First-principles data

crystal & symmetry & theory & result \\
\hline
formic acid (CH$_{2}$O$_{2}$) & Pna2$_{1}$, #33 & r2SCAN + spin-orbit coupling & r²SCAN energy gap with spin-orbit interaction 5.54 eV \\
(ClO$_{2}$)RhF$_{5}$ & P2$_{1}$/c, #14 & r2SCAN+rVV10 & rhodium 4d occupation number per atom 6.6; centroid of the occupied Rh 4d PDOS (E$_{VBM}$ = 0) -3.44 eV; chlorine 3p occupation number per atom 2.4; centroid of the occupied Cl 3p PDOS (E$_{VBM}$ = 0) -8.33 eV; oxygen 2p occupation number per atom 4.3; centroid of the occupied O 2p PDOS (E$_{VBM}$ = 0) -4.79 eV \\
LaMnZn$_{11}$ & C2/m, #12 & r2SCAN meta-GGA & largest sphere-integrated spin magnetic moment 3.67 μ_B \\
Mg$_{2}$RhH$_{5}$ & P4/nmm, #129 & r2SCAN meta-GGA & formation energy -0.38 eV atom⁻¹ \\